Simulation summary

beta-Zn₂BaAs₂ by HSE06 with spin-orbit coupling -> ΔE_g (smallest vertical gap minus band gap, HSE06 with SOC) 0.47 eV, SOC-induced band gap narrowing (HSE06) 0.06 eV